Within r2SCAN meta-GGA, In$_{2}$Si$_{2}$O$_{7}$ [C2/m] is found to have a self-trapped hole level depth of 2.25 eV and a self-trapped hole (STH) binding energy of 0.91 eV.

Ba3V2O8 [R-3m] was studied in r2SCAN meta-GGA, where its self-trapped hole level depth equals 1.49 eV and its self-trapped hole (STH) binding energy equals 0.58 eV.